Computed values

- low-density amorphous InGaZnO4 (5.24 g/cm³), O atom (bonded to 1 In, 1 Ga and 1 Zn at 1.80 to 2.17 Å) (the lower in coupling of 2 such), defect-free, quenched sample 6: r2SCAN (remark: such values missed their lab check; a learned potential made the glass; the sign means little, as η is near 1) ¹⁷O C_Q 4.34 MHz, quadrupole asymmetry parameter η 0.96